DFT results

Nb3Si2 in P4/mbm, Zn substituting for Nb (6-fold site), 1 in 18
functional: r2SCAN+SOC
substitution energy: 2.58 eV

Au$_{2}$GeBi$_{2}$ in P$\bar{1}$, (010) surface, 18.0 Å thick film
functional: LDA
work function: 4.18 eV

VHfTaC$_{3}$ in P3m1, neutral hafnium vacancy, cell size N$_{atoms}$ = 24
functional: r2SCAN
density of states within about 0.4 eV of the Fermi level: 0.328 states/eV per atom

NiIn2GeO6 in R3
functional: PBEsol
largest spin moment on one atom: 1.557 μB